{"compound": "pristine Ru(0001) compared to a-SiO₂ with a surface OH density of 4.1 per nm²", "system": "initial uptake of (2,4-dimethylpentadienyl)(ethylcyclopentadienyl)ruthenium after the inhibitor butanal (100 Pa; a layer with a one-molecule gap in each cell wherever it stays), at 10 Pa precursor", "method": "transition-state theory on rev-vdW-DF2//r2SCAN+rVV10 (no better than guessing on published processes)", "remark": "this method missed its lab check on sticking probabilities; first steps on ideal surfaces, not a film's selectivity; one patch of a glass that a learned potential made; the limits are for a further step that takes 1 s or no time; the slab has a lower form; this approach missed its lab check on selectivity; uptake on Ru(0001) may be too high; uptake on SiO2 is rough", "lower limit of log10 of the uptake rate on Ru(0001) over that on SiO2 (150 °C)": -3.7, "upper limit of log10 of the uptake rate on Ru(0001) over that on SiO2 (150 °C)": 5.7}